{"formula": "a-HfO2 carrying 6.7 OH nm⁻², 3.3 nm⁻² of which were then replaced by F", "case": "recoil ejection of HfF2 from the surface, kick along the outward normal to the group HfF2 as a whole with ligands that it shared with its neighbours, which has 4 Hf-O and 1 F-Hf bonds to the surface and whose Hf lies 1.91 Å below the highest atom, 1.19 nm² cell at 0 K, one trajectory after a recoil of 13.9 eV, the departing fragment being the kicked atoms with any ligands that hung on them, less any that have broken away", "xc": "r2SCAN molecular dynamics", "remark": "may be off, as the trajectory didn't conserve energy well; a learned potential made the glass", "surface-normal kinetic energy of the escaping fragment at 14.8 fs [eV]": 12.21, "surface-normal kinetic energy of the escaping fragment at 31.3 fs [eV]": 9.13, "surface-normal kinetic energy of the escaping fragment at 50.8 fs [eV]": 6.06, "surface-normal kinetic energy of the escaping fragment at 74.8 fs [eV]": 3.38, "surface-normal kinetic energy of the escaping fragment at 110.8 fs [eV]": 1.32, "surface-normal kinetic energy of the escaping fragment at 175.3 fs [eV]": 0.49}